[LDA] rocksalt ZrN (110) (Fm-3m), 8.1 Å thick film: work function φ = 2.69 eV [measured: ZrN (Fm-3m): work function 3.9 eV]
[r2SCAN] PtCu6 (100) (C2/m), 8.6 Å thick film: work function φ = 4.58 eV